r2SCAN+D3(BJ) gives monoclinic C$_6$H$_8$As$_2$ in P2$_1$/c, monoclinic (at 2 GPa) a longest distance from H to its first shell of neighbours of 1.092 Å and a change in volume of -11.36 %.

evGW@r2SCAN gives monoclinic Ag$_6$AsPS$_8$ in Pm, monoclinic a calculated smallest direct gap of 2.077 eV.

WC gives tetragonal Fe$_6$PtPdNi$_2$ in P4mm, tetragonal (-4.5% biaxial strain in the (001) plane) a net magnetic moment of 1.78 μB per atom.

HSE06+BSE predicts that Rb2CsYF6 in Fm-3m has a binding energy of the lowest direct exciton of 1.375 eV, an energy of the lowest bright exciton of 6.004 eV, an onset of strong absorption (10 per μm) of 5.866 eV, a reflectance at 589 nm of 3.693 % and a refractive index at 589 nm of 1.476.

r2SCAN predicts that cubic TiTaW$_4$ in F$\bar{4}$3m, cubic has a volume of 17.3 Å³ per atom.

HSE12s gives tetragonal Au$_4$Zn$_4$Ge in I4/mmm, tetragonal (on the lattice of Au4Ag4Ge) a calculated band gap of 0.00 eV.

r2SCAN+D3(BJ) predicts that Pd3TeSSe4 in P3m1 (+1.5% biaxial strain in the (0001) plane) has a volume of 20.2 Å³ per atom.

rev-vdW-DF2 predicts that orthorhombic lanthanum bromide in Cmcm, orthorhombic has a density of 5.131 g/cm³, a mean distance to the nearest neighbour of 3.023 Å, a lattice constant a of 4.244 Å, a lattice constant b of 12.49 Å, a lattice constant c of 9.248 Å and a mean distance from the La site to its 8 nearest neighbours of 3.072 Å. In experiments on LaBr3 (P63/m), the density is 5.07 g/cm³.

rSCAN gives Cs2MnF6 in P-3m1 a calculated band gap of 3.40 eV.

r2SCAN-L predicts that trigonal LaLuAl$_2$O$_6$ in P$\bar{3}$m1, trigonal (at 15 GPa) has a calculated smallest direct gap of 4.384 eV.

PBEsol predicts that Na2MnSiSe4 in P-4 has a largest spin moment on one atom of 4.032 μB.

r2SCAN gives rhombohedral LiCa$_2$AgCl$_6$ in R3, rhombohedral a volume of 24.5 Å³ per atom.